Computed values

Sc3SrTe6(021) surface (#12) by PBEsol -> vacuum work function 5.1 eV
Zn3Te2Se (Cc) by perturbation theory (r²SCAN) -> ε_∞ (AMSET input) 7.4
CuAl2-type iron distannide by phonons alone in PBEsol, with the spins held in order, at 300 K -> phonon-limited electrical resistivity at 300 K 35.13 micro-ohm cm, electron mean free path due to electron-phonon scattering at 300 K 19.1 nm
Ba2HgTaO6 (Fm-3m) by r2SCAN -> G-modulus 29 GPa, Young's modulus 81 GPa
N32TiZn16Zr15 (#6) by r2SCAN -> static ε_r 14
Hf3MgN4 (#194) by r²SCAN, from the Fermi surface -> mean free-carrier plasma frequency ω_pl 1.81 eV
Hg3N2O4 (#156) by r²SCAN+D4 -> E_f -0.1 eV/atom
Be4C3Zr (#166) by r2SCAN -> E_f -0.4 eV/atom
Co3Cu13InMg6O26Sb3 (#146) by r²SCAN+U -> volumetric mass density 5.68 g cm⁻³
N2TaTi (#194) by r2SCAN -> mean atomic volume 10 Å³ per atom
Cu3GaHgSiTe8Zn2 (#81), temperature: 600, bands: hse06, carriers: holes, doping: 19 by strained cells' levels (r²SCAN, without spin-orbit coupling) -> deformation potential constant for holes 2.1 eV
VOF (vanadium(III) oxyfluoride) (#87), temperature: 300 by Boltzmann equation in r²SCAN+U (remark: without scattering by spins) -> average lattice thermal conductivity at 300 K from the Boltzmann transport equation with r2SCAN+U 13.76 W/(m·K), smallest eigenvalue of the κ_lat tensor (r2SCAN+U, T = 300 K) 7.32 W/(m·K), κ_L,max/κ_L,min (r2SCAN+U, 300 K) 3.6
Pd4Ag3Zn (R-3m) by PBEsol -> mean atomic volume 15 Å³ per atom
AgCoPd2 (#187), double counting: fixed, bands: r2scan, kelvin: 600 by r²SCAN+DMFT at 600 K with a fixed double counting -> relative resistivity variation (assumed scattering rate 1/τ → 0.1/τ) 23 %, S²σ (paramagnetic, DMFT, T = 600 K) 8.3 μW/(cm K²), paramagnetic DMFT electronic thermal conductivity at 600 K 25.2 W/(m·K)
HfTiGe4 (F222), spin-orbit: if heavy by the Boltzmann equation for a metal (r²SCAN, scaled by Ziman's formula, with PBEsol's spin-orbit correction) -> ρ_ph(77 K) from Ziman's formula (r2SCAN, with any SOC correction) 2.39 micro-ohm cm
AlSnF5 (P21) by r2SCAN -> magnetic moment per atom 0.0 Bohr magnetons per atom
Be5SSe4 (#82) by r²SCAN+rVV10 -> volumetric mass density 3.96 g cm⁻³, energy relative to competing phases 6 meV per atom, E_coh per atom 4.33 eV/atom
AlRh3Zn2 (#65) by r2SCAN -> mean atomic volume 13 Å³ per atom
BaBi2K2 (#166) by r²SCAN+rVV10 -> incompressibility 21 GPa
Ga12MgN2 (#166), spin-unpolarized by r2SCAN -> mean atomic volume 19 Å³ per atom
GeP2Pt2S (#29) by HSE06 -> phonon thermal conductivity in the direction of highest conductivity at 300 K from HSE06 Boltzmann transport calculations 41.15 W/(m·K)
AsCd2P (#14), temperature: 900, bands: hse06, carriers: electrons, doping: 19 by strained cells' stresses (r²SCAN+rVV10) -> longitudinal modulus C_L as entered in AMSET 105 GPa
CaIrRh(013) surface (#74) by r2SCAN -> vacuum work function 3.7 eV
NaPrSe3Sn (#156) by at 0 K, r²SCAN+rVV10 -> max. clamped EO coefficient r_ij 10.52 pm/V, highest clamped EO figure of merit n³r 209.5 pm/V, maximum clamped electro-optic figure of merit n³r/ε (ε along the field) 11.05 pm/V